{"formula": "nitrogen incorporated in place of oxygen in an amorphous In-Ga-O network (In-to-Ga ratio of 1 to 1)", "case": "mean across sites", "xc": "r2SCAN", "remark": "a learned potential made the glass; not checked against measurements, and a related check on crystals missed; the RPA puts such levels lower in energy", "(+/-) charge transition level below the CBM [eV]": 0.58}
{"formula": "CH₂* → CH* + H* on the N-terminated ε-TaN(10-11) surface", "xc": "RPBE//rev-vdW-DF2", "remark": "not checked against measurements", "reaction energy with each species adsorbed separately [eV]": -0.71}
{"formula": "reaction Ti(N(CH3)2)3(Cp)* → Ti(N(CH3)2)2(Cp)* + N(CH3)2* on Si-terminated C54-TiSi2(111)", "xc": "harmonic transition-state theory on rev-vdW-DF2", "remark": "this method missed its lab check on barriers", "decadic logarithm of the forward rate coefficient in s⁻¹ at 200 °C": 5.2, "decadic logarithm of the forward rate coefficient in s⁻¹ at 300 °C": 6.5, "decadic logarithm of the forward rate coefficient in s⁻¹ at 400 °C": 7.4, "log10 of the backward rate constant in site⁻¹ s⁻¹ at 300 °C and unit coverages": -0.3, "common logarithm of the reaction probability per molecule striking the surface from the gas at 300 °C": -3.8}
{"formula": "gas-phase reaction WOCl2 → WCl2 + O", "xc": "r2SCAN-D4//PBE0-D3(BJ)", "remark": "not checked against measurements; a ground state's spin is unsure", "molar enthalpy of reaction at 298 K [kJ mol⁻¹]": 748.9}